Computed values

Within RPBE, interstitial O at the (11-21)[1-100] symmetric tilt grain boundary in hcp Ti (uniaxial tensile strain along the GB normal at 0 K with fixed transverse dimensions, one oxygen atom per 0.25 nm² of GB, bicrystal of 36 sites, 5.1 Å wide at its narrowest, 13 Å between GBs) (remark: not checked against measurements; a lower structure of the boundary may exist; the cell's two boundaries interact; the boundary hardly binds this guest, so it's unlikely to reach this coverage) is found to have a last normal stress before it first gives way of 15.3 GPa.